Calculated properties

- NaYS2(10-14) (R-3m) covered by MoSi2(110) (I4/mmm), fit 2: r2SCAN+rVV10 with HSE06 band edges (remark: this method failed a lab check: a barrier's change between two metals on one substrate) n-type Schottky barrier 1.03 eV, p-type Schottky barrier 2.15 eV
- P63/mmc Ru(10-10) on P4/nmm NaMgAs(001): r2SCAN+rVV10 with HSE06 band edges (remark: this method failed a lab check: a barrier's change between two metals on one substrate) n-type Schottky barrier 0.0613 eV, p-type Schottky barrier 1.69 eV
- AuBr(001) (P4_2/ncm) covered by Au(100) (Fm-3m): r2SCAN+rVV10 with HSE06 band edges (remark: this method failed a lab check: a barrier's change between two metals on one substrate) n-type Schottky barrier 1.36 eV, p-type Schottky barrier 1.14 eV
- Li2AgSb(110) (F-43m) covered by Cu(111) (Fm-3m): r2SCAN+rVV10 with HSE06 band edges (remark: this method failed a lab check: a barrier's change between two metals on one substrate) n-type Schottky barrier 0.716 eV, p-type Schottky barrier -0.0512 eV
- TiO2(100) (P4_2/mnm) covered by NiSi2(111) (Fm-3m), fit 4: r2SCAN+rVV10 with HSE06 band edges (remark: this method failed a lab check: a barrier's change between two metals on one substrate) n-type Schottky barrier 0.464 eV, p-type Schottky barrier 2.91 eV
- SrCN2(01-12) (R-3m) covered by HfTe3(10-1) (P2_1/m): r2SCAN+rVV10 with HSE06 band edges (remark: this method failed a lab check: a barrier's change between two metals on one substrate) n-type Schottky barrier 2.84 eV, p-type Schottky barrier 1.57 eV
- PdSi on SiGe(110): r2SCAN with HSE06 band edges n-type Schottky barrier 0.845 eV, p-type Schottky barrier 0.189 eV
- PtGe on AlGaAs2(110): r2SCAN with HSE06 band edges (remark: this method failed a lab check: a barrier's change between two contacts on one III–V crystal; this method failed a lab check: a barrier's change between two nitrides or other such compounds on Si or Ge) n-type Schottky barrier 1.00 eV, p-type Schottky barrier 0.734 eV
- interface between CuZn(110) and ZnO(10−10): r2SCAN+rVV10 with HSE06 band edges n-type Schottky barrier 0.324 eV
- interface between Cr(110) and Sr2TiO4(001): r2SCAN+rVV10 with HSE06 band edges n-type Schottky barrier 0.132 eV
- ThSe2(100) (Pnma) covered by Pt(100) (Fm-3m): r2SCAN+rVV10 with HSE06 band edges (remark: this method failed a lab check: a barrier's change between two metals on one substrate) n-type Schottky barrier 0.473 eV, p-type Schottky barrier 0.578 eV
- LaOCl(001) (P4/nmm) covered by Ni3Se2(10-11) (R32): r2SCAN+rVV10 with HSE06 band edges (remark: this method failed a lab check: a barrier's change between two metals on one substrate) n-type Schottky barrier 1.85 eV, p-type Schottky barrier 3.75 eV
- R-3m Bi(0001) on P-3m1 AgScSe2(10-10), fit 2: r2SCAN+rVV10 with HSE06 band edges (remark: this method failed a lab check: a barrier's change between two metals on one substrate) n-type Schottky barrier 0.272 eV, p-type Schottky barrier 1.08 eV
- TaC on top of Ge(111): r2SCAN with HSE06 band edges (remark: this method failed a lab check: a barrier's change between two nitrides or other such compounds on Si or Ge) n-type Schottky barrier 0.511 eV, p-type Schottky barrier 0.142 eV
- TiSi on top of Cd2SeTe(001): r2SCAN with HSE06 band edges (remark: this method failed a lab check: a barrier's change between two contacts on one III–V crystal; this method failed a lab check: a barrier's change between two nitrides or other such compounds on Si or Ge) n-type Schottky barrier -0.200 eV, p-type Schottky barrier 1.30 eV
- Pmmn CuTe(001) on Cmcm Ca3VN3(001): r2SCAN+rVV10 with HSE06 band edges (remark: this method failed a lab check: a barrier's change between two metals on one substrate) n-type Schottky barrier 0.413 eV, p-type Schottky barrier 1.49 eV
- LaAsTe(101) (Pnma) covered by Pt(110) (Fm-3m), fit 2: r2SCAN+rVV10 with HSE06 band edges (remark: this method failed a lab check: a barrier's change between two metals on one substrate) n-type Schottky barrier 0.205 eV, p-type Schottky barrier 0.250 eV
- Cr3Si on top of ZnTe(110): r2SCAN with HSE06 band edges (remark: this method failed a lab check: a barrier's change between two contacts on one III–V crystal; this method failed a lab check: a barrier's change between two nitrides or other such compounds on Si or Ge) n-type Schottky barrier 1.11 eV, p-type Schottky barrier 0.847 eV
- Rb2PtC2(10-10) (P-3m1) covered by YSe(100) (Fm-3m): r2SCAN+rVV10 with HSE06 band edges (remark: this method failed a lab check: a barrier's change between two metals on one substrate) n-type Schottky barrier 1.20 eV, p-type Schottky barrier 0.283 eV
- GaN(110) (F-43m) covered by Co2FeAl(110) (Fm-3m): r2SCAN+rVV10 with HSE06 band edges (remark: this method failed a lab check: a barrier's change between two metals on one substrate) n-type Schottky barrier 0.942 eV, p-type Schottky barrier 2.06 eV
- Ru2Si on top of GaP(110): r2SCAN with HSE06 band edges (remark: this method failed a lab check: a barrier's change between two contacts on one III–V crystal; this method failed a lab check: a barrier's change between two nitrides or other such compounds on Si or Ge) n-type Schottky barrier 1.36 eV, p-type Schottky barrier 0.879 eV
- Pt on top of BAs(110): r2SCAN with HSE06 band edges (remark: this method failed a lab check: a barrier's change between two contacts on one III–V crystal; this method failed a lab check: a barrier's change between two nitrides or other such compounds on Si or Ge) n-type Schottky barrier 1.37 eV, p-type Schottky barrier 0.390 eV
- AlInN2(010) (Pmc2_1) [wurtzite (10-10)] covered by TiAl3(112) (I4/mmm): r2SCAN+rVV10 with HSE06 band edges (remark: this method failed a lab check: a barrier's change between two metals on one substrate) n-type Schottky barrier 0.344 eV, p-type Schottky barrier 2.17 eV
- BaHBr(001) (P4/nmm) covered by ZrRu(100) (Pm-3m): r2SCAN+rVV10 with HSE06 band edges (remark: this method failed a lab check: a barrier's change between two metals on one substrate) n-type Schottky barrier 1.60 eV, p-type Schottky barrier 2.48 eV